DFT results

- low-density amorphous structure of InGaZnO4 at 5.53 grams per cubic centimetre, O atom (bonded to 1 In, 1 Ga and 2 Zn; to 1 In and 3 Zn without the defect; 3.68 Å from the defect) at an O vacancy holding one H (charge -1; as H on metal; the missing O was bonded to 1 Ga and 2 Zn; nearest metals Ga at 1.6 Å, Zn at 2.4 Å, Zn at 2.8 Å, Zn at 3.3 Å and Ga at 3.3 Å): HSE06 on r2SCAN geometries (remark: such values missed their lab check; a learned potential made the glass; metals trap two of the electrons, and in HSE06 such forms are almost never as stable as charge +1) quadrupole coupling C_Q of ¹⁷O -1.74 MHz